Simulation summary

* MgCo8CdB8 (space group P2/c): r²SCAN density 7.11 g/cm³, energy above competing phases 55 meV/atom, cohesive energy 5.22 eV/atom, states at Fermi level 0.28 per eV per atom
* tetragonal MgCdZn<sub>2</sub>Be<sub>4</sub>Te<sub>8</sub> (space group P-4), carriers: holes: HSE hole mass in HSE06, in the lightest direction 0.49 mₑ, hole mass in HSE06, in the heaviest direction 0.49 mₑ, assured density-of-states mass of the holes in HSE06 0.79 mₑ, complexity factor of the holes in HSE06 2.0, assured complexity factor of the holes in HSE06 2.0, least vertical distance from the holes' band to the next, near its edge, in HSE06 0.00 eV
* orthorhombic Mg<sub>4</sub>Ti<sub>6</sub>O<sub>4</sub>N<sub>5</sub> (space group Cmmm), (0 1 0) surface, slab: large: RPBE adsorption energy of H by RPBE 0.19 eV
* Ag7Nb8O24 (space group R3): r²SCAN volume 12 Å³ per atom
* MgAl2Te4 (space group I-4): r2SCAN+rVV10 bulk modulus 32 GPa
* trigonal PtHfS<sub>4</sub> (space group P-3m1), (0001) surface: r2SCAN+rVV10 surface energy 0.2 J/m²
* monoclinic SrSi<sub>4</sub>O<sub>9</sub> (space group P2<sub>1</sub>): r²SCAN density 2.92 g/cm³, cohesive energy 6.36 eV/atom
* Ba3Sr9Bi4I4Br8 (space group C2/m), interstitial H: the study of a defect (r2SCAN, against HSE06's band edges, with one trapped carrier's self-interaction removed) defect's formation energy in mid-gap, under the growth that favours it 1.04 eV